DFT results

| compound | space group | case | theory | computed band gap [eV] |
|---|---|---|---|---|
| tetragonal Ni₂PtRu | I-4m2, tetragonal | (100) facet, film thickness 7.3 Å | HSE06 | 0.00 |